Pb₂AgCsCl₆ (P1) / r2SCAN+rVV10 / DOS effective mass md* of the conduction band 1.5 mₑ / effective conduction band density of states (300 K) 4.7e+19 cm⁻³ / energy separation to the next conduction band 0.11 eV / effective hole mass 0.80 mₑ / DOS effective mass m*_DOS (holes) 0.76 mₑ / Nv at room temperature 1.7e+19 cm⁻³
HfTiMoRh (P4mm) / DFT-r2SCAN / ε1 at 633 nm 0.06 / absorptive part ε2 of the complex permittivity for 633 nm light 24
NaIBr (C2/m) / r2SCAN+rVV10 / energy above the convex hull 71 meV per atom / cohesive energy Ec 2.48 eV atom⁻¹ / crystallographic density Dx 3.86 g/cm3 / spin-orbit-corrected formation energy per atom -1.125 eV atom⁻¹
ScZrCuGa (F-43m) / DFT-r2SCAN / Sc 3d PDOS per atom integrated over occupied states 1.9 / centre of gravity of the occupied Sc 3d states with respect to the Fermi energy -1.82 eV / Zr 4d PDOS per atom integrated over occupied states 3.2 / centre of gravity of the occupied Zr 4d states with respect to the Fermi energy -2.02 eV / Cu 3d PDOS per atom integrated over occupied states 9.7 / centre of gravity of the occupied Cu 3d states with respect to the Fermi energy -3.23 eV